orthorhombic Lu3Ru2Ge3 [Cmcm], r2SCAN-relaxed structure, a < b < c / LAK + Boltzmann transport with a constant relaxation time (remark: the same calculation in r2SCAN missed its lab check on Hall coefficients for a constant mean free path; so anisotropic that a polycrystal's value can lie far from the mean) / 295 K ordinary Hall coeff. (low field, B along a, − for electrons, + for holes): 9.86 ×10⁻¹⁰ m³/C / ordinary low-field Hall coefficient RH for B ∥ b at 295 K (negative for electrons): 10.5 ×10⁻¹⁰ m³/C / normal Hall coefficient at 295 K in a weak magnetic field parallel to c (negative for n-type conduction): 8.95 ×10⁻¹⁰ m³/C / directionally averaged low-field Hall coefficient R0 at T = 295 K: 9.76 ×10⁻¹⁰ m³/C